Simulation summary

| crystal | theory | interfacial work of separation [J/m²] | minimum distance across the interface d_min [Å] | interface dipole Δ [eV] |
|---|---|---|---|---|
| rhombohedral lanthanum aluminate (10-14)/monoclinic lanthanum disilicate (011) junction | r²SCAN+rVV10 | 1.08 | 2.28 | 1.99 |